Simulation summary

1. trigonal Mo2 S3 Se1 (P-3m1), iodine at the selenium position (I_Se), substituted fraction x = 1/6: r2SCAN+rVV10 (remark: doubtful) net spin moment of the cell 0.479 μB, largest spin moment on one atom 0.103 μB
2. monoclinic Lu1 O4 Ta1 (P2/c), hafnium at the tantalum position (Hf_Ta), substituted fraction x = 1/4: WC (remark: doubtful) net spin moment of the cell 0.001 μB, largest spin moment on one atom 0.000 μB
3. orthorhombic Ge2 Hf1 O8 Ti1 (Cmmm), antimony at the germanium position (Sb_Ge), substituted fraction x = 1/4: GGA-PBE (remark: doubtful) net spin moment of the cell 0.333 μB, largest spin moment on one atom 0.075 μB
4. trigonal Ga1 In3 Se3 Te1 (P3m1), iodine at the selenium position (I_Se) (site 1 of 3), substituted fraction x = 1/12: HSE (remark: doubtful) net spin moment of the cell 0.000 μB, largest spin moment on one atom 0.000 μB
5. trigonal Hf2 S3 Se3 Ti1 (P3m1), chlorine at the selenium position (Cl_Se) (site 1 of 3), substituted fraction x = 1/12: PBE+D3(BJ) net spin moment of the cell 0.995 μB, largest spin moment on one atom 0.269 μB
6. B2Al3P4As (R3m), Si substituting for P (site 2 of 4), 1 in 16: r2SCAN+D3(BJ) (remark: doubtful: the moment doesn't fit the electron count, so bands are partly filled on this k-mesh) net spin moment of the cell 0.509 μB, largest spin moment on one atom 0.031 μB
7. rhombohedral Al3 In2 N5 (R-3m), titanium at the indium position (Ti_In), substituted fraction x = 1/8: GGA-PBE net spin moment of the cell 1.002 μB, largest spin moment on one atom 0.823 μB
8. RbYS2 (R-3m), neutral S vacancy, 28-atom cell: GGA-PBEsol (remark: doubtful) net spin moment of the cell 0.353 μB, largest spin moment on one atom 0.035 μB
9. rhombohedral Cd3 Se1 Te3 Zn1 (R3m), antimony at the tellurium position (Sb_Te) (next to 1 Cd and 3 Zn), substituted fraction x = 1/12: HSE (remark: doubtful) net spin moment of the cell 0.000 μB, largest spin moment on one atom 0.000 μB
10. trigonal Ga4 S3 Se1 (P3m1), cadmium at the gallium position (Cd_Ga) (site 3 of 4), substituted fraction x = 1/16: PBE+D3(BJ) (remark: doubtful: the moment doesn't fit the electron count, so bands are partly filled on this k-mesh) net spin moment of the cell 0.560 μB, largest spin moment on one atom 0.031 μB
11. tetragonal Al1 Ba2 O6 Ta1 (P4/mmm), zinc at the aluminum position (Zn_Al), substituted fraction x = 1/4: GGA-PBEsol net spin moment of the cell 0.999 μB, largest spin moment on one atom 0.133 μB
12. hexagonal As1 Na1 Sr1 (P-62m), neutral arsenic vacancy (V_As) (next to 6 Na and 3 Sr), 27-atom simulation cell: HSE06+D3(BJ) (remark: doubtful) net spin moment of the cell 1 μB
13. LaBN2 (P-1), neutral B interstitial, 24-atom cell: GGA-PBE net spin moment of the cell 1 μB, largest spin moment on one atom 0.419 μB
14. monoclinic Mg4 S1 Se1 Te2 (Pm), phosphorus at the selenium position (P_Se), substituted fraction x = 1/4: GGA-PBE (remark: doubtful) net spin moment of the cell 0.446 μB, largest spin moment on one atom 0.091 μB
15. monoclinic Nb1 O5 Ta1 (Pm), neutral oxygen vacancy (V_O) (site 5 of 5), 28-atom simulation cell: LAK (remark: doubtful: the moment doesn't fit the electron count, so bands are partly filled on this k-mesh) net spin moment of the cell 1.111 μB, largest spin moment on one atom 0.784 μB
16. Bi2 Se3, neutral bismuth vacancy (V_Bi) in a sheet, 35-atom simulation cell: GGA-PBE (remark: doubtful: the moment doesn't fit the electron count, so bands are partly filled on this k-mesh) net spin moment of the cell 2.39 μB, largest spin moment on one atom 0.102 μB